Computed values

Si0.5Ge0.5(100) 2×1 with a single H bonded to each dimer atom, etch step H(g) → H (on its neighbour Ge), with the surface's Ge-Ge parted (the first reaction of H• near the Si-Ge back bond of (*Ge)(*Si)SiH2; once the site has reacted with 1 H2), near the site: one Ge atom starts bonded to Si at 2.39, Ge at 2.43, Ge at 2.44, Ge at 2.45 Å, 1.22 nm² cell by r2SCAN+rVV10 (remark: one random arrangement of the alloy) => zero-point correction to the reaction energy (from the separated reactants to the product) 0.18 eV
β-Si3N4(0001) with 6.0 NH2 and 6.0 NH per nm², reaction N-H* + N-Ga(NH2)2* → (N)2Ga(NH2)* + NH3 (condensation; following N-H* + GaMe3 → N-GaMe2* + CH4 and then N-GaMe2* + NH3 → N-GaMe(NH2)* + CH4 and then N-GaMe(NH2)* + NH3 → N-Ga(NH2)2* + CH4; the grafted Ga is bonded to one N and one NH2 of the surface), 1.50 nm² cell by r2SCAN+rVV10 => zero-point correction to the reaction energy (to the separated products) -0.11 eV